{"compound": "RbSnBr3 (rubidium tin bromide)", "space_group": "Pnma, No. 62", "method": "r2SCAN+rVV10", "mass that the first step gives off as Br [%]": 12.0}
{"compound": "YSc2Te2Br5", "space_group": "P-1, No. 2", "method": "r2SCAN+D4", "mass that the first step gives off as Br [%]": 4.8}
{"compound": "Mg2ZrBr6", "space_group": "P3m1, No. 156", "method": "r2SCAN+rVV10", "mass that the first step gives off as Br [%]": 12.9}